DFT results

formula	case	theory	remark	result
zirconium dihydride (101) on a ScRh3(100) substrate	-	r2SCAN+rVV10	-	W_sep 4.12 J/m^2; smallest cross-interface atomic separation 1.75 Å; interfacial contact potential -1.18 eV
film of NbPtSi on SiGe(110)	-	DFT-r2SCAN	-	specific interfacial energy 1.17 J/m^2
ruthenium(0001) coating on Sr-terminated strontium zirconate (101) (orthorhombic perovskite type)	-	r2SCAN+rVV10	-	film–substrate separation 2.39 Å
Se substituting for N at the Pt(001)/GaN(0001) interface	1.42 x 10^14 cm^-2	DFT-HSE06	the cell has a built-in field; a lone dopant may differ; an idealized interface; the same calculation in r2SCAN failed its lab check on Si and Ge	Schottky barrier height for electrons 1.81 eV; Φ_Bp 1.39 eV
ZrN on AlP(001)	-	DFT-r2SCAN	-	specific interfacial energy 1.56 J/m^2
lanthanum hafnate (110)/antimony trisulfide (100) junction	-	r2SCAN+rVV10 with HSE06 band edges	-	valence band offset ΔE_v (positive if lower in Sb2S3) -1.77 eV; conduction band offset ΔE_c (positive if lower in Sb2S3) 2.35 eV
film of lanthanum dihydride on In2AsP(001)	-	DFT-r2SCAN	-	specific interfacial energy -0.86 J/m^2
Zr2Pd on ZnO(10-10)	-	DFT-r2SCAN	-	specific interfacial energy -2.22 J/m^2
tungsten disilicide (110) on a potassium antimonide (0001) substrate	-	r2SCAN+rVV10	-	smallest cross-interface atomic separation 2.64 Å; interface dipole potential 2.65 eV
titanium hydride (101) on a barium oxide (100) substrate	-	r2SCAN+rVV10	-	smallest cross-interface atomic separation 1.87 Å; interface dipole potential 3.11 eV
Pnnm Bi2O2S(110) on R-3m CaUO4(01-12)	-	r2SCAN+rVV10	-	W_sep 0.47 J/m^2; smallest cross-interface atomic separation 2.48 Å; interface dipole potential -0.13 eV
a-Ta0.6Si0.4O1.67N0.42 deposited on gallium nitride	-	dielectric-dependent PBE0	a learned potential made the glass	calculated dielectric film band gap (E_g) 4.916 eV
gallium arsenide/Al0.875Ga0.125As0.4375P0.5625 interface on GaAs(001)	-	HSE06 with spin–orbit coupling	-	conduction band offset ΔE_c (positive if lower in GaAs) -0.110 eV; valence band offset ΔE_v (positive if lower in Al0.875Ga0.125As0.4375P0.5625) 0.696 eV; calculated energy gap of GaAs 1.304 eV; calculated energy gap of Al0.875Ga0.125As0.4375P0.5625 1.890 eV
crystalline Nb3MoN4 on amorphous HfSiO4 with 7 O/nm² between them	-	r2SCAN with HSE06 band edges	a learned potential made the glass; doubtful	Φ_Bp 2.49 eV
RuAl on AlP(001)	-	DFT-r2SCAN	-	specific interfacial energy 1.16 J/m^2
tetragonal yttrium disilicide (103)/silicon diselenide (100) contact	-	r2SCAN+rVV10 with HSE06 band edges	this method failed a lab check: a barrier's change between two metals on one substrate	Φ_Bn 0.44 eV; Φ_Bp 2.21 eV
4H-SiC(0001) substrate with an Mo(110) contact and interstitial hydrogen at their interface	1.22 x 10^14 cm^-2	DFT-r2SCAN	the contact is strongly strained; a lone dopant may differ; an idealized interface; this method failed its lab check on Si and Ge	relative energy of the interstitial in the interior of 4H-SiC (main interface site = 0) 2.97 eV; E_rel of the interface interstitial vs. the main interface site 0.00 eV; ΔE (main interface site → interstitial site in Mo interior) 0.88 eV
I4/mmm Gd2BiO2(001) on P213 RuSi(110)	-	r2SCAN+rVV10 with HSE06 band edges	this method failed a lab check: a barrier's change between two metals on one substrate; 4f levels left out	Φ_Bn 0.45 eV; Φ_Bp 0.24 eV
CuPd(110) on TiO2-ended SrTiO3(001) (cubic perovskite structure)	-	r2SCAN+rVV10	this method failed a lab check: a work of adhesion's change between two substrates	W_sep 1.39 J/m^2; interfacial work of adhesion (bounded above by 2γ of the metal) 1.39 J/m^2; angle of contact 107 degrees
thorium monotelluride (110)/Ga2AsP(100) [zincblende (110)] contact	-	r2SCAN+rVV10 with HSE06 band edges	this method failed a lab check: a barrier's change between two metals on one substrate	Φ_Bn 0.95 eV; Φ_Bp 0.81 eV
rhombohedral alumina(01-12) on an α-W(100) substrate	-	r2SCAN+rVV10	an idealized interface; this method failed its lab check	inverse interface capacitance with both electronic and lattice screening -1.4 m²/F; ΔEOT in the static (relaxed-ion) limit -0.5 Å
film of titanium disilicide on silicon(111), with B segregated at the interface	-	r2SCAN with HSE06 band edges	this method failed its lab check	Φ_Bn 0.53 eV; Φ_Bp 0.58 eV
film of yttrium monosilicide on silicon(110), with In segregated at the interface	-	DFT-r2SCAN	-	specific interfacial energy 0.93 J/m^2
titanium disilicide (010) (Fddd) on an antimony telluride (0001) substrate	-	r2SCAN+rVV10	this method failed a lab check: work of separation	W_sep 0.95 J/m^2